The (11-22) surface of SrFeRuO6 (space group P312) (ending in O over 2 O, from the bulk band edges) was studied in DFT-HSE06, where its ionisation energy equals 7.01 eV.

The (010) surface of Zn3Se2S (space group Cc) (ending in Zn2SeS over Zn2Se2, from the bulk band edges) was studied in DFT-HSE06, where its ionisation energy equals 6.33 eV.

Within DFT-r2SCAN, the (01-12) surface of Ba3Sc4O9 (space group R-3m) (ending in BaO over O, from the bulk band edges) is found to have an ionisation energy of 4.25 eV.

the KPr(SO4)2 (001) surface (space group P-1, triclinic) (terminated by O over SO and O, from the bulk band edges) was studied in DFT-HSE06 (remark: 4f levels left out), where its ionisation energy equals 9.48 eV.

Within DFT-r2SCAN, the ordered AgBSe0.5S1.5 (001) surface (space group C2, monoclinic) (terminated by S over B, from the bulk band edges) is found to have an ionisation energy of 5.90 eV.

Within DFT-r2SCAN, the ordered Ga0.75Al0.25N (11-1) surface (space group Cm, monoclinic) (terminated by Ga2N2 over GaAlN2, from the bulk band edges) is found to have an ionisation energy of 6.03 eV.

Within DFT-r2SCAN, the (111) surface of DyNiBi (space group F-43m) (ending in Bi over Ni, from the bulk band edges) (remark: 4f levels left out) is found to have an ionisation energy of 4.73 eV.

The (010) surface of GaAl2P3 (space group Cc) (ending in GaAlP2 over Al2P2, from the bulk band edges) was studied in DFT-HSE06, where its ionisation energy equals 6.04 eV.

Within DFT-HSE06, the trizinc diborate (100) surface (space group P-1, triclinic) (terminated by a half-occupied layer of Zn2O4 over Zn, from the bulk band edges) is found to have an ionisation energy of 8.29 eV.

Within DFT-HSE06, the (21-30) surface of 6H-ZnS (space group P63mc) (ending in ZnS over ZnS, from the bulk band edges) is found to have an ionisation energy of 6.91 eV. When ZnS (phase not stated) is measured, the ionisation energy is 7.5 eV.

Within DFT-HSE06, the (10-10) surface of TbAl3Cl12 (space group P3112) (ending in 2 Cl over 2 Al, 4 Cl, 2 Cl, Tb (out of TbCl2) and 4 Cl, from the bulk band edges) (remark: 4f levels left out) is found to have an ionisation energy of 9.51 eV.

the hexagonal cadmium(II) telluride (21-30) surface (terminated by CdTe over CdTe, from the bulk band edges) was studied in DFT-HSE06, where its ionisation energy equals 5.71 eV. Measurements on CdTe (phase not stated) find an ionisation energy of 5.78 eV (photothreshold).

The (100) surface of ZnIn2Se4 (space group I-4) (ending in Se over Se and ZnIn2, from the bulk band edges) was studied in r²SCAN+rVV10, where its ionisation energy equals 6.61 eV.

Within DFT-HSE06, the discandium trisulfide (010) surface (space group C2/m, monoclinic) (terminated by ScS2 over Sc2S2, from the bulk band edges) is found to have an ionisation energy of 5.94 eV.

The (001) surface of YSbF8 (space group P21/m) (ending in half a plane of F over half a plane of F and Sb, from the bulk band edges) was studied in DFT-r2SCAN, where its ionisation energy equals 10.13 eV.

Within DFT-HSE06, the ordered PbZr0.75Ti0.25O3 (010) surface (space group Pm, monoclinic) (terminated by a half-occupied layer of O over PbTiO, from the bulk band edges) is found to have an ionisation energy of 6.90 eV.